According to rev-vdW-DF2, the band of the O-H stretch of weakly hydrogen-bonded OH bonded to Hf and Si (one mode per cell) at the reacting site after the step O-H* + O-Hf(OH)3* → (O)2Hf(OH)2* + H2O (earlier: HfCl4 binds at O-H and loses Cl as HCl, then H2O replaces the grafted group's Cl with OH, releasing HCl (three times)) on amorphous SiO2 surface model (OH coverage = 4.1 nm⁻²) (slab model with a cell area of 1.5 nm²) (remark: such values missed their lab check in r2SCAN+rVV10; one small patch, and a learned potential made the glass; the product may have lower forms) has a harmonic wavenumber of 3569 cm-1.